{"formula": "TaPt₉Cu₂", "sg": "No. 123", "xc": "PBEsol", "DOS within ~0.4 eV of EF [states/eV per atom]": 0.874}